We ran r²SCAN on HSE06 geometries on the carbon-oxygen pair (C_i–O_i) in 4H-carborundum (4H polytype, charge -1, spin 1/2, about Cs symmetry, nucleus: C with 1 C at 1.41 Å, 1 O at 1.42 Å and 2 Si at 1.83 to 1.84 Å, part of the defect, 1.41 Å from the atom with the most spin) and found that its net spin on the atom (in its Voronoi cell) is 0.070 electrons.

We ran HSE06 on Te on Si's site next to a vacancy of Si in diamond cubic Si [Fd-3m] (charge +1, spin 1/2, about Cs symmetry, nucleus: Si with 4 Si at 2.35 to 2.36 Å, 3.83 Å from the atom with the most spin, mean of 2 alike) and found that its net spin on the atom (in its Voronoi cell) is 0.038 electrons, its net s spin on the atom (in its PAW sphere) is 0.003 electrons, its net p spin on the atom (in its PAW sphere) is 0.014 electrons and its net d spin on the atom (in its PAW sphere) is 0.001 electrons.

We ran DD-PBE0 on HSE06 geometries on the carbon-vacancy pair (C_Si–Va_O) in alpha-quartz silicon dioxide [No. 154] (charge +1, spin 1/2, about C1 symmetry, nucleus: Si with 3 O at 1.62 Å, with the most spin) (remark: this charge is never the stable one) and found that its net spin on the atom (in its Voronoi cell) is 0.706 electrons.

We ran PBEsol on HSE06 geometries on interstitial B in monoclinic HfO2 [P21/c] (charge 0, spin 1/2, about C1 symmetry, nucleus: Hf with 7 O at 2.10 to 2.21 Å and 1 B at 2.36 Å, 2.36 Å from the atom with the most spin) (remark: this charge is never the stable one) and found that its net spin on the atom (in its Voronoi cell) is 0.201 electrons.

When nitrogen-site antimony in beta-trisilicon tetranitride (charge -3, spin 1/2, on the N site with 3 Si at a mean 1.74 Å, about C1 symmetry, nucleus: Si with 3 N at 1.78 to 1.84 Å and 1 Sb at 2.49 Å, 2.49 Å from the atom with the most spin) is calculated with PBEsol on HSE06 geometries (remark: this charge is never the stable one), the net spin on the atom (in its Voronoi cell) is 0.143 electrons.

When a vacant germanium site in zinc blende Si0.5Ge0.5 (an ordered alloy, charge -3, spin 1/2, about C2v symmetry, nucleus: Ge with 4 Si at 2.40 to 2.47 Å, 2.47 Å from the atom with the most spin, mean of 4 alike) is calculated with r²SCAN on HSE06 geometries (remark: a lower, rearranged state exists; the state is in doubt), the net spin on the atom (in its Voronoi cell) is 0.010 electrons.